DFT results

According to r²SCAN+rVV10, a W atom (bonded to 6 F, and to O of the surface) of intact adsorbed WF6 on β-Si3N4(0001) surface with 6.0 OH and 6.0 NH groups per nm² (coverage 0.67 × 10¹⁴ cm⁻²) (remark: the surface is metastable, as it has a lower form; a bond of the surface opens) has a W-F bond length (min) of 1.84 angstrom, a maximum W–F bond length of 2.03 angstrom, a tungsten–oxygen bond distance to the surface of 1.96 angstrom and a height above the topmost non-hydrogen atom of the adsorbate-free surface of 1.8 angstrom.